First-principles data

With DFT-r2SCAN, we obtain for CuZn6AlTe2S6 (space group Cm) a density of 4.53 g cm⁻³ and an E_coh per atom of 3.21 eV per atom. Calculations on TlCrTe2 (space group R-3m) with r2SCAN+rVV10 yield a density of 7.56 g cm⁻³, a formation energy ΔEcp relative to the most competing phases of 10 meV/atom, an E_coh per atom of 3.20 eV per atom and a N(EF) of 0.31 per eV per atom. Calculations on Sr15Mg16Si16 (space group I4mm) with DFT-r2SCAN yield a density of 2.90 g cm⁻³, a formation energy ΔEcp relative to the most competing phases of 32 meV/atom, an E_coh per atom of 3.18 eV per atom and a N(EF) of 0.18 per eV per atom. Calculations on Cs3Li2Te2 (space group I4/mmm) with r2SCAN+rVV10 yield a density of 3.76 g cm⁻³, a formation energy ΔEcp relative to the most competing phases of 44 meV/atom, an E_coh per atom of 2.56 eV per atom and a N(EF) of 0.21 per eV per atom. Calculations on MgNi2Si2 (space group I4/mmm) with DFT-r2SCAN yield a density of 4.75 g cm⁻³, a formation energy ΔEcp relative to the most competing phases of 51 meV/atom, an E_coh per atom of 4.47 eV per atom and a N(EF) of 0.47 per eV per atom. With r2SCAN+U, we obtain for barium cuprate (BaCuO2) (space group P42/mmc) a density of 6.41 g cm⁻³ and a formation energy ΔEcp relative to the most competing phases of 29 meV/atom. With DFT-r2SCAN, we obtain for Pd2Hg2Al (space group Cmmm) a density of 12.15 g cm⁻³, a formation energy ΔEcp relative to the most competing phases of 24 meV/atom and a N(EF) of 0.31 per eV per atom. With r2SCAN+U, we obtain for Mg9MnO10 (space group Cmmm) a density of 3.79 g cm⁻³ and a formation energy ΔEcp relative to the most competing phases of 13 meV/atom. With DFT-r2SCAN, we obtain for tungsten sulfoselenide (WSeS) (space group R3m) a density of 8.03 g cm⁻³, a formation energy ΔEcp relative to the most competing phases of 9 meV/atom and an E_coh per atom of 5.23 eV per atom. Calculations on orthorhombic WO2 (space group Pnma) with DFT-r2SCAN yield a density of 11.00 g cm⁻³, a formation energy ΔEcp relative to the most competing phases of -5 meV/atom and an E_coh per atom of 6.65 eV per atom. Measurements on WO2 (P21/c) find a density of 10.8 g/cm³ and a cohesive energy of 6.71 eV per atom (heats of formation). Calculations on Ac3P2S (space group Immm) with r2SCAN+rVV10 yield a density of 7.14 g cm⁻³, a formation energy ΔEcp relative to the most competing phases of -6 meV/atom, an E_coh per atom of 5.62 eV per atom and a N(EF) of 0.28 per eV per atom. With DFT-r2SCAN, we obtain for V3W13SnSb (space group I4mm) a density of 15.62 g cm⁻³, a formation energy ΔEcp relative to the most competing phases of 127 meV/atom, an E_coh per atom of 6.81 eV per atom and a N(EF) of 0.47 per eV per atom. Calculations on Sc2Si3 (space group Cmcm) with DFT-r2SCAN yield a density of 3.34 g cm⁻³, a formation energy ΔEcp relative to the most competing phases of 105 meV/atom, an E_coh per atom of 5.00 eV per atom and a N(EF) of 0.32 per eV per atom. Calculations on Na7O2(PO4) (space group Cc) with DFT-PBEsol yield a density of 2.44 g cm⁻³. Calculations on BiHf15O32 (space group P1) with DFT-r2SCAN yield a density of 10.05 g cm⁻³, a formation energy ΔEcp relative to the most competing phases of 19 meV/atom and an E_coh per atom of 7.54 eV per atom. With DFT-r2SCAN, we obtain for Y2MnIr2 (space group Immm) a density of 10.10 g cm⁻³, a formation energy ΔEcp relative to the most competing phases of -46 meV/atom, an E_coh per atom of 5.93 eV per atom and a N(EF) of 0.64 per eV per atom. Calculations on Sc8RhTi31N40 (space group P4/m) with DFT-r2SCAN yield a density of 5.29 g cm⁻³, a formation energy ΔEcp relative to the most competing phases of 44 meV/atom, an E_coh per atom of 6.59 eV per atom and a N(EF) of 0.38 per eV per atom. With r2SCAN+U, we obtain for UVO5 (space group Pbcm) a density of 6.63 g cm⁻³ and a formation energy ΔEcp relative to the most competing phases of -13 meV/atom. Measurements on UVO5 (Pbcm) find a density of 6.71 g/cm³ (single crystal, X-ray diffraction). Calculations on Be2(NH3)Te2 (space group Cmc21) with r2SCAN+rVV10 yield a density of 4.03 g cm⁻³ and an E_coh per atom of 3.56 eV per atom. With DFT-r2SCAN, we obtain for Cd7Zn24GeSiTe31 (space group R3m) a density of 5.58 g cm⁻³, a formation energy ΔEcp relative to the most competing phases of 43 meV/atom and an E_coh per atom of 2.41 eV per atom. With DFT-r2SCAN, we obtain for Zn2SnGeAs4 (space group I-4) a density of 5.40 g cm⁻³, a formation energy ΔEcp relative to the most competing phases of 6 meV/atom and an E_coh per atom of 2.93 eV per atom. With DFT-r2SCAN, we obtain for InMo(PO4)3 (space group R-3) a density of 3.43 g cm⁻³, a formation energy ΔEcp relative to the most competing phases of 7 meV/atom and an E_coh per atom of 5.29 eV per atom. Calculations on SrNb3O6 (space group P63/mcm) with DFT-r2SCAN yield a density of 5.43 g cm⁻³, a formation energy ΔEcp relative to the most competing phases of 12 meV/atom, an E_coh per atom of 6.68 eV per atom and a N(EF) of 0.18 per eV per atom. Calculations on Ca4Tc5O20 (space group I41/a) with DFT-r2SCAN yield a density of 3.61 g cm⁻³, a formation energy ΔEcp relative to the most competing phases of 61 meV/atom, an E_coh per atom of 5.40 eV per atom and a N(EF) of 0.41 per eV per atom.